Calculated properties

| compound | symmetry | theory | result |
|---|---|---|---|
| monoclinic MnPd<sub>4</sub>Bi | C2/m, No. 12 | r²SCAN | principal EFG component V<sub>zz</sub> at the Mn site 2.30 ×10²¹ V/m²; quadrupole asymmetry parameter for manganese 0.20; absolute value of eQV_zz/h at the manganese nucleus 18.4 MHz; position of the highest-frequency peak in the manganese NQR spectrum 5.46 MHz; principal EFG component V<sub>zz</sub> at the Bi site 4.26 ×10²¹ V/m²; quadrupole asymmetry parameter for bismuth 0.95 |
| rhombohedral ScHf<sub>2</sub>Fe<sub>9</sub> | R-3m, No. 166 | r²SCAN | net magnetization 1.52 μB per atom |
| hexagonal YCo<sub>3</sub>Si<sub>2</sub> | P6/mmm, No. 191 | r²SCAN | unscreened free-carrier plasma energy ħω_p 4.40 eV; lowest principal unscreened plasma frequency 2.61 eV; ħω of the lowest plasmon 18.75 eV; −Re(ε)/Im(ε) at a wavelength of 633 nm 0.22; total solar absorptance of an opaque surface 43 %; visible light transmittance of a 10 nm film 36 % |
| tetragonal RbK2IF8 | I-4m2 | r²SCAN | electron effective mass in the ab plane 3.1 m_e; c-axis electron effective mass 4.3 m_e |
| W2CoRh5 | Amm2 | r²SCAN+SOC | orbital moment μ<sub>L</sub> of Co for b-axis magnetisation 0.074 μB; local orbital moment on Co for spin quantisation along the c axis 0.077 μB |
| monoclinic NaSr<sub>2</sub>NpO<sub>6</sub> | P2<sub>1</sub>/c, No. 14 | r²SCAN | absolute value of eQV_zz/h at the strontium nucleus 35.7 MHz; position of the highest-frequency peak in the strontium NQR spectrum 5.78 MHz; principal EFG component V<sub>zz</sub> at the Np site -9.27 ×10²¹ V/m²; quadrupole asymmetry parameter for neptunium 0.64 |
| orthorhombic Sn<sub>2</sub>SbTe<sub>4</sub> | Cmmm, No. 65 | r²SCAN+rVV10 | worst-axis resistivity scaling figure of merit ρ<sub>0</sub> × λ 32.2 ×10⁻¹⁶ Ω m² |
| CsCoZrSe3 | P21/m | HSE | calculated band gap 0.98 eV |
| Fr5I2Cl3 | C2/m | r²SCAN+rVV10 | mean atoms-in-molecules (AIM) charge on Fr 0.85 e; mean atoms-in-molecules (AIM) charge on I -0.82 e; mean atoms-in-molecules (AIM) charge on Cl -0.86 e |
| NpNF | Pmmn | r²SCAN | effective electron mass in the b direction 7.5 m_e; effective electron mass in the a direction 21 m_e; c-axis electron effective mass 25 m_e |
| tetragonal ScFePt<sub>6</sub> | P4/mmm, No. 123 | r²SCAN | L* (CIELAB colour) 84; color coordinate a* -3; colour coordinate b* 1; C* (CIELAB color) 3 |
| CaSn2O5 | Cmcm | r²SCAN | conduction-band effective mass 0.31 m_e |